First-principles data

formula, space group, system, theory, result
Au₃AgLa₆, Amm2, -, PBEsol, mean density of states in a window of roughly ±0.4 eV centred on E_F 1.040 states/eV per atom; Hill shear modulus 20.78 GPa; E_Hill 54.65 GPa; maximum zone-centre vibrational frequency of the computational cell 125.8 cm-1; La₃Au₂–La₃Ag₂ mixing energy (I4/mmm endmembers as reference) -0.836 meV atom⁻¹; VRH Poisson's ratio 0.315
Al₃Cr, I4/mmm, "Mn_{Cr}, 1-in-8 replacement", r2SCAN, mean density of states in a window of roughly ±0.4 eV centred on E_F 0.257 states/eV per atom; total spin magnetic moment of the cell 0.011 μB; largest local spin magnetic moment μ_spin 3.143 μB
Mo₂Ta, I4/mmm, "Mn_{Mo}, 1-in-18 replacement", PBEsol, mean density of states in a window of roughly ±0.4 eV centred on E_F 0.490 states/eV per atom
GaZr₂Sb₃, P4̄m2, "Ga_{Zr}⁰, 24-atom supercell", optB88-vdW, mean density of states in a window of roughly ±0.4 eV centred on E_F 0.507 states/eV per atom